DFT results

Compound & System & Method & Remark & Result \\
\hline
the reaction CH3CHC(O)CHCHCHCH* → CH3CHC(O)CHCHCHC* + H* on Rh(111) & - & r²SCAN+rVV10//rev-vdW-DF2 & not checked against measurements; the slab's lower magnetic state isn't used & energy of reaction with all species adsorbed separately -0.15 eV \\
methylated amorphous SiO2 (a model of SiOCH), with 2.8 Si-CH3 and 1.4 OH per nm² & reaction O-H* + Ge2H6 → O-GeH3* + GeH4, 1.45 nm² cell & HSE06-D3(BJ)//r²SCAN+rVV10 & not checked against measurements; one patch of a glass that a learned potential made; the slab may have a lower form & ΔE$_r$ for forming the adsorbed products from the non-interacting reactants -0.50 eV; reaction energy to the fully separated products, referenced to the separated reactants -0.07 eV; by-product desorption energy 0.43 eV \\
Ru(0001) at a terrace loading of 6.0 Cl/nm² & etch step *RuOCl2 + *Cl → RuOCl3(g) (the Ru is an adatom, and takes Cl from the terrace), lateral cell area of 1.01 nm² & RPBE//r²SCAN+rVV10 & not checked against measurements & energy of reaction to the adsorbed products, desorption energy not included 0.13 eV; reaction energy to the adsorbed product in its lowest form found -0.05 eV \\
the reaction Al(CH3)3* → Al(CH3)2* + CH3* on Al/Ni-terminated NiAl(110) & - & r²SCAN+rVV10//rev-vdW-DF2 & this method puts whole depositions too far uphill & energy of reaction with all species adsorbed separately -0.26 eV \\
clean Mo(110) surface & reaction Hf(OiPr)4 → C12H27HfO4* + H* (by C-H scission; Hf(OiPr)4 = tetraisopropoxohafnium), lateral cell area: 1.54 nm² & optB88-vdW//r²SCAN+rVV10 & not checked against measurements & ΔE$_r$ for forming the adsorbed products from the non-interacting reactants -3.87 eV \\
otherwise H-terminated Si(001)-(2×1) with rebonded SB steps & reaction GeH4(g) → GeH3* + H* (dissociative adsorption) at two neighbouring rebonded atoms at a step's foot (bare Si and bare Si), 4.73 nm² slab cell & r²SCAN+rVV10 & not checked against measurements; other bonds change too; the product isn't quite the equation's & ΔE$_{rxn}$ from the separated reactants to the product -1.25 eV \\
elementary step SiCl$_2$F$_2$* → SiCl$_2$F* + F* at the Ni/Si-terminated (111) surface of NiSi & - & rev-vdW-DF2 & not checked against measurements & energy of reaction with all species adsorbed separately -1.18 eV \\
CCO(a) → C2(a) + O(a) on the W(110) facet & - & optB88-vdW//rev-vdW-DF2 & not checked against measurements & energy of reaction with all species adsorbed separately -2.31 eV \\
amorphous HfO2 with 6.7 OH per nm² & reaction O-H* + HfCp(NMe2)3 → O-Hf(C5H5)(NMe2)2* + HNMe2 (HfCp(NMe2)3 = (cyclopentadienyl)tris(dimethylamido)hafnium) at a full inhibitor layer of pyrrole (bound by pyrrole + OH* → C4H4N* + H2O; 3.3 per nm²), 1.19 nm² cell & r²SCAN+rVV10 & not checked against measurements; a surface atom is drawn up, over an unknown barrier; one patch of a glass that a learned potential made; other bonds change too & ΔE$_r$ for forming the adsorbed products from the non-interacting reactants -0.16 eV; reaction energy to the fully separated products, referenced to the separated reactants -0.08 eV \\
Pt(111) at a terrace loading of 3.7 Cl/nm² & etch step *PtCl2 + *Cl → PtCl3(g) (the Pt is an adatom, and takes Cl from the terrace), lateral cell area of 1.07 nm² & RPBE//r²SCAN+rVV10 & not checked against measurements; its electronic state is in doubt; the open-shell product is less sure & net reaction energy after product desorption 1.70 eV; E$_{des}$ of the gaseous product 2.15 eV; energy to desorb the gaseous product from its lowest-energy adsorbed form found 2.23 eV \\
non-crystalline TiO$_2$ with 4.1 surface OH groups per square nanometer & reaction O-H* + HfCp2Cl2 → O-Hf(C5H5)2Cl* + HCl (HfCp2Cl2 = dichlorobis(cyclopentadienyl)hafnium), lateral cell area: 1.46 nm² & HSE06-D3(BJ)//r²SCAN+rVV10 & not checked against measurements; one patch of a glass that a learned potential made & ΔE$_r$ for forming the adsorbed products from the non-interacting reactants -1.24 eV; reaction energy to the fully separated products, referenced to the separated reactants -0.57 eV; ΔE, separated reactants → separated products, annealed surface -0.83 eV; by-product desorption energy 0.67 eV \\
elementary step CCHCHO* + O* → CCHCO* + OH* on Co(0001) & - & r²SCAN+rVV10//rev-vdW-DF2 & not checked against measurements & energy of reaction with all species adsorbed separately 0.21 eV \\